DFT results

r2SCAN+rVV10 gives the (001) face of Ca₂Cu in No. 62 a γ_surf of 0.51 J/m^2.
r2SCAN+rVV10 gives Al₂GeS in No. 122 a degree of elongation of the equilibrium particle shape of 1.1, a degree of flatness of the equilibrium particle shape of 1, a fraction of the Wulff shape covered by the predominant {hkl} family of 45 %, an average surface energy γ_avg of the Wulff particle of 0.95 J/m^2, a formation energy at a particle size of 5 nm of -0.336 eV/atom and a sphericity Ψ of the equilibrium particle shape of 0.95.
r2SCAN+rVV10 predicts that CuGd₃O₆ in No. 206 has an atomic volume of 14.1 A^3/atom.
r2SCAN+rVV10 gives 4H-niobium(IV) selenide in No. 187 a layer exfoliation energy of 22.5 meV/Å^2 and an exfoliation energy without dispersion correction of 4.68 meV/Å^2.
r2SCAN meta-GGA predicts that VMnCoGa in F-43m (no spin) has a density of 8.44 g/cc and a cohesive energy of 4.05 eV/atom.
r2SCAN meta-GGA gives the (100) face of GePdSb in No. 14 a non-dissociative H₂S adsorption energy with the r2SCAN functional of -0.36 eV.
r2SCAN+rVV10, with faces that a learned potential relaxed and DFT didn't predicts that Ga₅Mg₃Sr₄ in No. 194 (face: (0 0 1)) has a 5 nm particle formation energy from slabs optimized with a machine learning potential rather than DFT of -0.184 eV/atom.
r2SCAN meta-GGA gives MnPdSb₆ in No. 12 a shear modulus of 33 GPa and an E of 81 GPa.
r2SCAN meta-GGA predicts that Au₇Cu₅ in No. 123 has a compression modulus of 156 GPa.
r2SCAN meta-GGA gives the (101) face of In₃N₂Y₇ in No. 65 (slab: large) a ΔE_O* (r2SCAN) of -3.76 eV.
r2SCAN meta-GGA predicts that tetragonal lanthanum orthovanadate in No. 141 has a STH level depth of 0.99 eV, a hole self-trapping energy of 0.40 eV and a depth of the self-trapped hole level on O of 0.99 eV.
r2SCAN+rVV10 gives Pt₅Sc₆ in No. 71 a density of 10.09 g/cc, an energy above the convex hull of competing phases of 26 meV per atom, a cohesive energy of 6.28 eV/atom and an electronic DOS g(EF) of 0.52 per eV per atom.
r2SCAN+rVV10 predicts that Hf₂S₃ in No. 12 has a shear modulus of 57 GPa and an E of 143 GPa.
r2SCAN meta-GGA gives the (114) face of GePd₄Sb in No. 62 a ΔE_H* (r2SCAN) of -0.45 eV, a ΔE_S* (r2SCAN) of -0.85 eV and an E_ads(H) − E_ads(S) (r2SCAN) of 0.39 eV.
r2SCAN meta-GGA predicts that Co₅Ga₂Mn in No. 139 has a mean energy for a set of vacant lattice sites of 1.08 eV.
r2SCAN+rVV10 gives CaPt in No. 166 a sliding barrier ΔE_slide of 1.91 meV/Å^2 and a barrier height for layer gliding (at the higher-barrier gap where there are two) of 1.91 meV/Å^2.